DFT results

Calculations on migration of the Li interstitial in Ge (diamond-cubic, charge state +1) with RPA+ on HSE06's orbitals yield a migration barrier (in all three dimensions) of 0.47 eV.
With r²SCAN, we obtain for the (010) surface of Ba3Pt2O7 [Cc] (ending in 3 O over Ba3Pt3O2) a tensile surface stress averaged over directions of -0.3 N/m.
Calculations on the (100) surface of HfVF6 [Fm-3m] (ending in half a plane of F over HfVF4, 2 F and HfVF4, from the bulk band edges) with HSE06 yield an electron affinity of 2.01 eV.
With r²SCAN with HSE06 band edges, we obtain for interstitial Mg in Mg3TeO6 [R-3] (remark: further charges may be stable) a zero phonon line (hole capture at charge +1) of 4.16 eV, a relaxation energy (hole capture at charge +1) of 1.45 eV, a mean phonon energy (hole capture at charge +1) of 73 meV, a lower bound on the Huang Rhys factor (hole capture at charge +1) of 19.9, a classical barrier to nonradiative capture (hole capture at charge +1) of 1.26 eV and an emission peak if radiative (hole capture at charge +1) of 2.71 eV.
Calculations on PaSnBr6 [C2/m] with HSE06 yield a computed layer band gap of 3.12 eV.
With r²SCAN, we obtain for a paraelectric Sn2P2S6(001) slab (terminated by S over Sn, from the bulk band edges) an electron affinity of 3.93 eV.
With r²SCAN, we obtain for a La4Ge3S12(10-10) slab [R3c, #161] (terminated by S over Ge, from the bulk band edges) an electron affinity of 3.89 eV.
With PBE0, we obtain for the vacancy-H pair (V(O)–H(i)) in hexagonal La2O3 (remark: the atom fills the vacancy) a binding energy (positive if they attract) (v_O(+2) + H_i(-1) → v_O–H_i(+1)) of 1.71 eV.
With r²SCAN, we obtain for the (101) surface of ErZrSb [I4/mmm] (ending in Er over Zr) a work function of 3.43 eV.
With r²SCAN with HSE06 band edges, we obtain for a F substitutional on O (F(O)) in Mg6TiO8 [Fm-3m, #225] (at (0.23, 0, 0) on a 24e lattice site) a transition level above valence band (+1/0) of 4.65 eV and a transition level below conduction band (+1/0) of 0.82 eV.
Calculations on migration of the Cl interstitial in GaAs (zinc-blende, charge state +1) with RPA+ on r²SCAN's orbitals (remark: not checked against measurements) yield a migration barrier (in all three dimensions) of 1.13 eV.
Calculations on a Fe5Ni3(221) slab [Cmmm, #65] (terminated by FeNi over Fe3Ni) with r²SCAN yield an outer atoms move out from slab middle (Fe) of -0.03 Å and an outer atoms move out from slab middle (Ni) of -0.14 Å.